Simulation summary

Ni4PtCo3Si4 (space group Pm) (+1.2% shear, axes [010] and [100]) was studied in GGA-PBE, where its mean distance to the nearest neighbour equals 2.315 Å, its shortest distance from Ni to its first shell of neighbours equals 2.331 Å and its longest distance from Ni to its first shell of neighbours equals 2.782 Å.
Within GGA-PBEsol, CuAgCo (space group P3m1) (+3% shear, axes [11-20] and [0001]) is found to have a mean distance to the nearest neighbour of 2.517 Å, a shortest distance from Ag to its first shell of neighbours of 2.639 Å and a longest distance from Ag to its first shell of neighbours of 2.761 Å.